DFT results

- AlB2-type TiB2: vdW-DF-C09 average DOS within approximately ±0.4 eV of the Fermi level 0.127 states/eV per atom